Q: What does MACE-MPA-0 (machine-learned potential) give for SrYAu2Ga2 (space group No. 164)?
A: The elastic stiffness c44 is 24.58 GPa, the polycrystalline Poisson's ratio ν (Hill average) is 0.273, the longitudinal wave speed c_L in a polycrystal is 3.366 km s⁻¹, the polycrystalline shear wave velocity is 1.881 km s⁻¹ and the Debye temperature derived from elastic moduli is 217.7 K.

Q: What does HSE12 give for MnRuRhGe (space group No. 216)?
A: The elastic stiffness c44 is 117.0 GPa, the maximum atom-resolved spin moment is 4.200 Bohr magnetons, the polycrystalline Poisson's ratio ν (Hill average) is 0.281, the longitudinal wave speed c_L in a polycrystal is 6.013 km s⁻¹, the polycrystalline shear wave velocity is 3.319 km s⁻¹ and the Debye temperature derived from elastic moduli is 461.7 K.